First-principles data

monoclinic LiMoTcN3 (space group P2_1/m) by HSE06 -> calculated band gap 0.00 eV